Computed values

At the HSE06 on r²SCAN geometries level, an O atom (bonded to 1 In, 1 Ga and 2 Zn; 2.87 Å from the defect) at interstitial H (charge +1; as a hydroxyl; nearest metals In at 2.5 Å, Zn at 2.6 Å, Zn at 2.8 Å, Ga at 2.9 Å and Zn at 3.2 Å) in InGaZnO4 in a low-density amorphous state at 5.53 g/cm³ (remark: such values missed their lab check; a learned potential made the glass) shows an oxygen-17 quadrupolar coupling C_Q of 1.91 MHz.